| formula | space group | case | method | NMOS drive current [μA/μm] |
|---|---|---|---|---|
| GaAl4Sb5 | R3m, rhombohedral | carriers: electrons, level: amset-hse06, length: 16, thickness: 5, oxide: 1, gates: 2, supply: 0.7, off: -8 | DEVSIM, from AMSET on HSE06's bands | 1502 |